the reaction Rh(MeCp)(chd)* + O* → Rh(MeCp)* + cyclo[CH(O)CH2CH2CHCHCH]* on Rh(111) (chd: 1,3-cyclohexadiene) was studied in harmonic transition-state theory on rev-vdW-DF2 (remark: this method missed its lab check on barriers; only an estimate, as no saddle converged; further bonds break past the saddle), where its log10 of the forward rate constant in s⁻¹ (200 °C, per site at unit coverages) equals -7.5, its log10 of the forward rate constant in s⁻¹ (300 °C, per site at unit coverages) equals -4.2, its log10 of the forward rate constant in s⁻¹ (400 °C, per site at unit coverages) equals -1.9 and its log10 of the backward rate constant in s⁻¹ (300 °C, per site at unit coverages) equals -17.5.